r2SCAN molecular dynamics run on Si (No. 227), Si PKA, bonded to 4 Si, 144-atom cell at 0 K, kicked along [0.33 0.32 1], 30° from pointing at a bonded neighbour, on a line that passes 1.2 Å from the Si atom 2.0 Å ahead, one trajectory after a recoil of 24.8 eV finished: distance of the primary knock-on atom (PKA) from its initial position at 37.28 fs = 3.31 angstrom, distance of the primary knock-on atom (PKA) from its initial position at 54.95 fs = 3.93 angstrom, distance of the primary knock-on atom (PKA) from its initial position at 84.78 fs = 4.19 angstrom
r2SCAN molecular dynamics run on Si3N4, N PKA, β-Si3N4 structure, off the threefold axes, bonded to 3 Si, 182-atom cell at 0 K, kicked along [0.21 -0.78 0.57 1], 27° from pointing at a bonded neighbour, on a line that passes 0.8 Å from the Si atom 1.5 Å ahead, one trajectory after a recoil of 24.8 eV finished: distance of the primary knock-on atom (PKA) from its initial position at 25.95 fs = 2.20 angstrom, distance of the primary knock-on atom (PKA) from its initial position at 39.89 fs = 2.43 angstrom, distance of the primary knock-on atom (PKA) from its initial position at 60.31 fs = 2.38 angstrom, distance of the primary knock-on atom (PKA) from its initial position at 87.08 fs = 2.68 angstrom, distance of the primary knock-on atom (PKA) from its initial position at 130.41 fs = 2.94 angstrom, distance of the primary knock-on atom (PKA) from its initial position at 194.42 fs = 2.70 angstrom